## MgNi₇As₂ (space group No. 139)
r²SCAN results
unscreened Drude plasma frequency ħω_p: 3.68 eV
smallest principal Drude plasma energy ħω_p: 3.59 eV
first (lowest) plasmon energy: 18.24 eV
plasmonic quality factor −ε_1/ε_2 at 633 nm: 0.38
solar absorptance of an opaque sample: 37 %
visible light transmittance of a 10 nm film: 25 %